Task: estimate the transition-state theory on HSE06-D3(BJ)//r2SCAN+rVV10 result for the reaction SiH2Cl* → SiH2* + Cl* (decomposition of an adsorbed fragment; the group's Cl moves to a surface Si atom that is three or more bonds from its site, and its Si atom bonds to a surface Si atom that is two bonds from its site) at the two atoms of one dimer (Ge-SiH2Cl and Ge-Cl) on otherwise clean Si(001)-2×1 (2.36 nm² cell) (remark: r2SCAN+rVV10 missed its lab check on barriers; a state with two lone dangling bonds may have a lower, spin-polarized form).
Answer: log10 of the rate coefficient for crossing the barrier, in s⁻¹, at 400 °C 7.2, log10 of the rate coefficient for crossing the barrier, in s⁻¹, at 600 °C 8.3, log10 of the rate coefficient for crossing the barrier, in s⁻¹, at 800 °C 8.9 and log10 of the rate coefficient for crossing the barrier, in s⁻¹, at 1000 °C 9.4

Task: estimate the HSE06 (partly with r2SCAN force constants) + T-matrix result for substitutional Pt on the C site (Pt_{C}) in 4H-silicon carbide (4H structure, k site of the C sublattice, charge-neutral defect) (remark: not checked against measurements; from a small supercell, whose images affect the defect strongly).
Answer: resonance frequency for phonon scattering 3.2 THz

Q: What does r2SCAN + transition-state theory with r2SCAN vibrations give for Os2Al3 (I4/mmm) (0.2 at.% excess Os) (remark: this method missed its lab check on diffusion in compounds; a lower path may exist; uses lower magnetic states in which it wasn't relaxed)?
A: The local Arrhenius slope −kB ∂ln D/∂(1/T) at 300 °C for net-transport, non-tracer D of Os along c is 4.65 eV, the log₁₀(Dc / cm² s⁻¹) for net Os transport at 100 °C (non-tracer) is -64.8, the log₁₀(Dc / cm² s⁻¹) for net Os transport at 300 °C (non-tracer) is -42.9, the log₁₀(Dc / cm² s⁻¹) for net Os transport at 400 °C (non-tracer) is -36.8, the pre-exponential factor of the net-transport (non-tracer) diffusion coefficient of Os along the c axis is 0.01 cm²/s and the ΔV* for Os diffusion ∥ c (net transport, not tracer) is 1.07 atomic volumes.

Task: estimate the RPBE on r2SCAN+rVV10 geometries result for one Sn atom on free-standing pristine monolayer h-BN (remark: the same calculation in r2SCAN+rVV10 missed its lab check).
Answer: E_sheet + E_free atom − E_sheet+atom at the most stable site 0.04 eV and energy at the top of the pass-through barrier, relative to the atom far from the sheet 8.09 eV

Task: estimate the hybrid DFT (HSE06) result for substitutional Sb on the Al site (Sb_{Al}) in α-alumina (charge +1, spin 1/2, about C3 symmetry, nucleus: O with 4 Al at 1.84 to 2.00 Å, 4.2 Å from the atom with the most spin, mean of 3 alike) (remark: this charge is never the stable one).
Answer: principal component of A(¹⁷O) with the smallest absolute value -4.81 MHz, ¹⁷O HFC principal value Aii (second largest in magnitude) -4.87 MHz, ¹⁷O principal hyperfine coupling constant (largest in magnitude) -8.52 MHz and core-polarization contribution to the ¹⁷O isotropic hyperfine coupling constant 0.81 MHz

Task: estimate the DFT-PBEsol result for the tetragonal (P42/nmc) phase of ZrO2 doped with Y on 6.25% of cation sites, with 1.56% of the O sites vacant for charge compensation (relaxed lattice parameters and positions (zero stress), one Zr30Y2O63 SQS, no configurational averaging) (remark: the same calculation in r2SCAN+rVV10 missed its lab check).
Answer: mean static dielectric constant at fixed strain 43.3, lowest principal static dielectric constant at constant strain 22.6, middle principal static relative permittivity at fixed strain 52.6 and highest principal static relative permittivity at constant strain 54.6

Task: estimate the RPBE result for W5/Ir(111) (lowest-energy isomer identified, without surface reaction) (remark: the same calculation in r2SCAN+rVV10 missed its lab check).
Answer: island binding energy per atom with respect to well-separated adatoms (> 0 if bound) 0.28 eV, detachment energy of one atom to an isolated adatom 0.64 eV, formation energy per metal atom (reference: bulk metal) 1.25 eV, E_bind per atom, free-atom reference (positive = stable) 6.41 eV and fragmentation energy into adsorbed clusters of 3 and 2 atoms 1.07 eV

Q: What does PBEsol + non-self-consistent spin-orbit coupling on rescaled r2SCAN geometries give for a free-standing 0.46 nm thick (111) film of Mo3Al (Pm-3n) (7 atomic layers, both faces Al-terminated, 300 K, current along [1-21]) (remark: not checked against measurements)?
A: The ballistic conductance per unit width G/W is 2.57 G₀/nm, the Sharvin conductance per unit area is 0.431 ×10¹⁵ S/m², the ballistic conductance per area normalized to the bulk value is 0.856 and the σ/σ_bulk in the constant relaxation time approximation with τ = τ_bulk is 0.319.

Task: estimate the ωB97M-V//ωB97X-D3(BJ) result for gaseous SnOI (name: iodooxotin).
Answer: O 2p weight in the excess-electron MO of the relaxed anion 60 %, I 5p weight in the excess-electron MO of the relaxed anion 19 %, Sn 5s weight in the excess-electron MO of the relaxed anion 11 %, Sn 5p weight in the excess-electron MO of the relaxed anion 6 % and RMS radius of the excess-electron orbital in the relaxed anion 2.1 angstrom

Task: estimate the transition-state theory on HSE06-D3(BJ)//r2SCAN+rVV10 result for the reaction N-H* + Ru(tmm)(CO)3 → N-Ru(CO)3(tmm·H)* (Ru(tmm)(CO)3 = tricarbonyl(trimethylenemethane)ruthenium) at a full inhibitor layer of benzotriazole (bound by benzotriazole + NH2* → C6H4N3* + NH3; 3.4 per nm²), less one molecule per cell, on amorphous Si3N4 with 4.3 NH2 and 4.3 NH per nm² (1.16 nm² cell, gas at 10 Pa) (remark: not checked against measurements; from a constrained structure, not a true saddle; its edge-sharing tetrahedra may be unusually reactive; one patch of a glass that a learned potential made; the slab has a lower form; the true top may be higher; with estimated vibrations).
Answer: log10 of the surface reaction rate constant relative to the adsorbed state, k in s⁻¹, T = 250 °C -1.0

Task: estimate the HISS result for O vacancy near the amorphous Al2O3/amorphous InGaZnO4 interface (layer: amorphous InGaZnO4, distance from interface 2: 3.9 Å, bonded atoms: 3 Ga + 1 Zn) (remark: one site in one model; not converged with the cell's size; an unsure charge correction; a lower structure may be missing; the same calculation in HSE06 missed its lab check).
Answer: effective correlation energy U_eff at charge state +1 -1.18 eV

Q: What does r2SCAN ΔSCF on HSE06 geometries give for a Ge atom (bonded to 2 Si at 2.41 to 2.53 Å and 1 Ge at 2.44 Å; 2.0 Å from the defect's centre; 5.8 Å into the Si0.75Ge0.25 from the interface) at a Si vacancy (charge 0; 4.8 Å into the Si0.75Ge0.25 from the interface) in a stack of SiO2/Si0.75Ge0.25(001) strained to Si (remark: atoms' shifts narrowly missed their lab check; one small model of the interface; the alloy is an ordered stand-in)?
A: The Ge 2p CLS vs. the same atom with the defect absent is -0.08 eV.